Lu4N2S3 (C2/m) by r2SCAN shifted to the HSE06 gap -> 589 nm refractive index for polarization 53° off the c-axis 2.51, RI at 589 nm (vibration direction 15° from a) 2.59, real part of the refractive index for E ∥ b at 589 nm 2.59
SrMnF6 (R-3m) by r2SCAN+U shifted to the HSE06 gap -> n_⊥c (λ = 589 nm) 1.65, n_c(589 nm) 1.69
SrPdRhO6 (P312) by r2SCAN shifted to the HSE06 gap -> n_⊥c (λ = 589 nm) 1.13, n_c(589 nm) 1.76
NdCoH6 (R-3m) by r2SCAN shifted to the HSE06 gap -> n_⊥c (λ = 589 nm) 2.53, n_c(589 nm) 2.59
C18H16Cl2N4Pd (P-1) by r2SCAN+rVV10 shifted to the HSE06 gap -> n(589 nm, E nearly ⊥ ac) 1.68, RI at 589 nm (vibration direction 37° from a) 1.87, 589 nm refractive index for polarization 26° off the c-axis 2.01
CoFe2(PO4)3 (R-3c) by r2SCAN+U shifted to the HSE06 gap -> n_⊥c (λ = 589 nm) 2.40, n_c(589 nm) 2.49
CuRhS2 (P2_1/m) by r2SCAN shifted to the HSE06 gap -> real part of the refractive index for E ∥ b at 589 nm 4.23, RI at 589 nm (vibration direction 28° from a) 4.58, 589 nm refractive index for polarization 46° off the c-axis 4.81
CuBr2 (C2/m) by r2SCAN+rVV10 shifted to the HSE06 gap -> n(589 nm, E ⊥ ab) 1.91, real part of the refractive index for E ∥ b at 589 nm 3.27, n (E ∥ a, λ = 589 nm) 3.61
BaNi3(CO3)4 (R32) by r2SCAN+U shifted to the HSE06 gap -> n_⊥c (λ = 589 nm) 1.85, n_c(589 nm) 1.66
K2Sm2NpSe6 (C2/m) by r2SCAN+rVV10 shifted to the HSE06 gap -> n(589 nm, E ⊥ ab) 2.22, n (E ∥ a, λ = 589 nm) 2.51, real part of the refractive index for E ∥ b at 589 nm 2.51
t-CPPD (Ca2P2O7·2H2O) by r2SCAN shifted to the HSE06 gap -> refractive index at 589 nm in a direction 32° from the b axis 1.57, RI at 589 nm (vibration direction 48° from a) 1.59, 589 nm refractive index for polarization 35° off the c-axis 1.59
Rb4CdBr6 (R-3c) by r2SCAN+rVV10 shifted to the HSE06 gap -> n_⊥c (λ = 589 nm) 1.75, n_c(589 nm) 1.76
RhAs2 (P21/c) by r2SCAN shifted to the HSE06 gap -> real part of the refractive index for E ∥ b at 589 nm 4.34, RI at 589 nm (vibration direction 17° from a) 4.69, 589 nm refractive index for polarization 41° off the c-axis 5.34
Sn2SiSe4 (P2_1/c) by r2SCAN+rVV10 shifted to the HSE06 gap -> real part of the refractive index for E ∥ b at 589 nm 3.30, refractive index at 589 nm for light polarized nearly perpendicular to the ab plane 3.50, RI at 589 nm (vibration direction 3° from a) 3.66
SnGe2S6 (C2/c) by r2SCAN+rVV10 shifted to the HSE06 gap -> refractive index at 589 nm for light polarized nearly perpendicular to the ab plane 2.53, real part of the refractive index for E ∥ b at 589 nm 2.58, RI at 589 nm (vibration direction 10° from a) 2.67
Na3Bi2MnS6 (C2/m) by r2SCAN shifted to the HSE06 gap -> 589 nm refractive index for polarization 30° off the c-axis 2.78, real part of the refractive index for E ∥ b at 589 nm 3.10, RI at 589 nm (vibration direction 11° from a) 3.37
Na2LiBiMg2O6 (C2/m) by r2SCAN shifted to the HSE06 gap -> n(589 nm, E ⊥ ab) 1.84, real part of the refractive index for E ∥ b at 589 nm 1.91, n (E ∥ a, λ = 589 nm) 1.94
TlSr2TaO6 (P2_1/c) by r2SCAN shifted to the HSE06 gap -> 589 nm refractive index for polarization 48° off the c-axis 2.14, RI at 589 nm (vibration direction 13° from a) 2.15, real part of the refractive index for E ∥ b at 589 nm 2.15
K3Na2SnBi3 (Ibca) by r2SCAN+rVV10 shifted to the HSE06 gap -> n (E ∥ a, λ = 589 nm) 2.85, real part of the refractive index for E ∥ b at 589 nm 3.78, n_c(589 nm) 2.83
RbNiRhF6 (P312) by r2SCAN+U shifted to the HSE06 gap -> n_⊥c (λ = 589 nm) 1.53, n_c(589 nm) 1.50
K5OIBr2 (Immm) by r2SCAN+rVV10 shifted to the HSE06 gap -> n (E ∥ a, λ = 589 nm) 1.67, real part of the refractive index for E ∥ b at 589 nm 1.68, n_c(589 nm) 1.67
silver dichromate (Ag2Cr2O7) (P-1) by r2SCAN shifted to the HSE06 gap -> 589 nm refractive index for polarization 32° off the c-axis 2.51, refractive index at 589 nm in a direction 15° from the b axis 2.87, RI at 589 nm (vibration direction 19° from a) 3.17
GaSeS (P1) by r2SCAN+rVV10 shifted to the HSE06 gap -> 589 nm refractive index for polarization 43° off the c-axis 2.57, refractive index at 589 nm in a direction 48° from the b axis 2.66, refractive index at 589 nm in a direction 47° from the b axis 3.27
NaThON (R-3m) by r2SCAN shifted to the HSE06 gap -> n_⊥c (λ = 589 nm) 2.34, n_c(589 nm) 2.26